[r²SCAN+rVV10] H-Ge(111) surface with each top Ge atom singly terminated, etch step (*Ge)2GeF2 + HCl(g) → (*Ge)GeClF2 + *GeH (HCl breaking the Ge-Ge back bond; once the site has reacted with 1 HF), 1.25 nm² cell: Ge-Cl distance at the transition state (a bond that the reaction forms) = 2.54 Å, Ge-H distance at the transition state (a bond that the reaction forms) = 1.81 Å, Cl-H distance at the transition state (a bond that the reaction breaks) = 1.64 Å, Ge-Ge distance at the transition state (a bond that the reaction breaks) = 2.88 Å, lower bound on the transition state's imaginary frequency = 773 cm-1